crystal, symmetry, system, functional, remark, result
Cu5Pb2O6, P-31m, -, PBE, -, density of states within about 0.4 eV of the Fermi level 0.572 states/eV per atom
HfZrCN, P1, -, r²SCAN, -, density of states within about 0.4 eV of the Fermi level 0.287 states/eV per atom
W2MoReS8, P-6m2, -, GFN1-xTB (tight binding), doubtful: it relaxed to a cell whose proportions differ from the given one's by over 8%, density of states within about 0.4 eV of the Fermi level 0.221 states/eV per atom
Ti2MoAlC2, P63mc, at 5 GPa, RPBE, -, density of states within about 0.4 eV of the Fermi level 0.356 states/eV per atom
MoReS2Te2, Pmn21, -, r2SCAN+D3(BJ), -, density of states within about 0.4 eV of the Fermi level 0.280 states/eV per atom
Ti3Co2Ni2Si5, Pmm2, -, r²SCAN, -, density of states within about 0.4 eV of the Fermi level 0.373 states/eV per atom
WMo2N3, Cmc21, -, optB88-vdW, -, density of states within about 0.4 eV of the Fermi level 0.474 states/eV per atom
NbSn3S4Se4, Pm, -, PBE+D3(BJ), -, density of states within about 0.4 eV of the Fermi level 0.323 states/eV per atom
pyrite-type PdAs2, -, -, PBEsol, -, density of states within about 0.4 eV of the Fermi level 0.282 states/eV per atom
CrMoN2, P63/mmc, P-3m1 order with 25% unlike pairs, PBE, doubtful, density of states within about 0.4 eV of the Fermi level 0.635 states/eV per atom; energy relative to the P3m1 order with 12% unlike pairs 15.20 meV/atom
B2NAs, P3m1, on the lattice of B2NP, rev-vdW-DF2, -, density of states within about 0.4 eV of the Fermi level 0.235 states/eV per atom
HfTiTa2O8, C222, -, PBEsol, doubtful, density of states within about 0.4 eV of the Fermi level 0.428 states/eV per atom; spin polarisation near the Fermi level 62.82 %
Ti4Nb3Al9, P4/mmm, -3% biaxial strain in the (001) plane, LDA, -, density of states within about 0.4 eV of the Fermi level 0.639 states/eV per atom
ordered As2Se0.5S0.5, Pc, -, vdW-DF-cx, -, density of states within about 0.4 eV of the Fermi level 0.383 states/eV per atom
Ba3ZrTi2Se9, P4mm, +1.2% biaxial strain in the (100) plane, r²SCAN, -, density of states within about 0.4 eV of the Fermi level 0.175 states/eV per atom
HfTaFe4, P63mc, +1.5% biaxial strain in the (0001) plane, LDA, -, density of states within about 0.4 eV of the Fermi level 1.273 states/eV per atom; spin polarisation near the Fermi level -10.38 %; largest spin moment on one atom 1.457 μB